Simulation summary

Pd4SnB (space group Cmc21)
functional: r2SCAN
average Bader charge of Pd: -0.24 e
average Bader charge of Sn: 0.73 e
average Bader charge of B: 0.24 e

trigonal Cs$_3$RbCu$_2$F$_9$ (space group P$\bar{3}$m1)
functional: r2SCAN
average Bader charge of Cs: 0.92 e
average Bader charge of Rb: 0.90 e
average Bader charge of Cu: 1.57 e
average Bader charge of F: -0.76 e

C6H20N2S6 (space group P2/c)
functional: r2SCAN+rVV10
average Bader charge of C: 0.24 e
average Bader charge of H: 0.11 e
average Bader charge of N: -1.10 e
average Bader charge of S: -0.25 e

monoclinic CaPt$_2$Si$_3$ (space group C2/m)
functional: r2SCAN
average Bader charge of Ca: 1.41 e
average Bader charge of Pt: -1.64 e
average Bader charge of Si: 0.62 e

monoclinic C$_{14}$H$_{12}$BrClN$_2$O$_4$ (space group P2$_1$)
functional: r2SCAN+rVV10
average Bader charge of C: 0.37 e
average Bader charge of H: 0.11 e
average Bader charge of O: -1.09 e
average Bader charge of N: -0.93 e
average Bader charge of Br: -0.09 e
average Bader charge of Cl: -0.28 e

tetragonal CuMoSbO$_6$ (space group P4$_2$nm)
functional: r2SCAN+U
average Bader charge of Cu: 1.31 e
average Bader charge of Mo: 2.71 e
average Bader charge of Sb: 3.08 e
average Bader charge of O: -1.18 e

tetragonal Cs$_2$HfI$_5$Cl (space group I4mm)
functional: r2SCAN+rVV10
average Bader charge of Cs: 0.85 e
average Bader charge of Hf: 2.18 e
average Bader charge of I: -0.63 e
average Bader charge of Cl: -0.70 e

orthorhombic Ti$_2$NiC (space group Cmcm)
functional: r2SCAN
average Bader charge of Ti: 1.57 e
average Bader charge of Ni: -1.17 e
average Bader charge of C: -1.96 e

C8H6ClFO3 (space group P21)
functional: r2SCAN+rVV10
average Bader charge of C: 0.36 e
average Bader charge of H: 0.28 e
average Bader charge of O: -1.22 e
average Bader charge of Cl: -0.22 e
average Bader charge of F: -0.69 e

NbPd2Te3 (space group P21/m)
functional: r2SCAN+rVV10
average Bader charge of Pd: -0.35 e
average Bader charge of Nb: 1.34 e
average Bader charge of Te: -0.21 e

ZrCuSiAs-type LaZnAsO
functional: r2SCAN
average Bader charge of La: 2.02 e
average Bader charge of Zn: 0.52 e
average Bader charge of As: -1.20 e
average Bader charge of O: -1.35 e

Cs2ZrGe3O9 (space group P63/m)
functional: r2SCAN
average Bader charge of Cs: 0.89 e
average Bader charge of Zr: 2.78 e
average Bader charge of Ge: 2.48 e
average Bader charge of O: -1.33 e